Computed values

At the r2SCAN level, substitutional B on Si sites at the (114)[1-10] symmetric tilt grain boundary of C11b-WSi2 (Si-site substitution at the site of greatest compression, GB area per solute 0.82 nm²) (remark: not checked against measurements) shows an energy change on moving the solute from a substitutional site in bulk WSi2 to the segregation site of -0.88 eV.
At the r2SCAN level, Cl-for-W substitution at the CSL interface of tetragonal WSi2(110) and TiN(111) (N-terminated) (1 solute per 0.71 nm², 4:9 surface unit cell match, twist angle 0.2°, TiN strain 1.2% and 0.4%) (remark: not checked against measurements; an idealized interface, with no sites tried inside the TiN; the solute relaxes over 1 Å off that site) shows a lowest segregation energy, referenced to a substitutional site in bulk WSi2 (negative values favour segregation) of -4.91 eV.